Simulation summary

Q: What does LDA give for a neutral vacancy on the tin sublattice in SnInAg2 (space group P4/mmm) (32-atom cell, from the pure elements) (remark: doubtful: it includes the strain energy of another functional's geometry)?
A: The defect formation enthalpy ΔH_f is 0.46 eV.

Q: What does PW91 give for a (0001) film of tantalum disilicide (about 9 Å thick, with Sn for the outermost Si)?
A: The N(E) within ~0.2 eV of E_F is 0.703 states/eV per atom.